DFT results

gaseous ZrCl3(OAc) (name: (acetato)trichlorozirconium) was studied in ωB97X-D3(BJ), where its smallest Cl-Zr-O angle equals 89 degrees, its largest Cl-Zr-O angle equals 148 degrees and its O-Zr-O angle equals 60 degrees.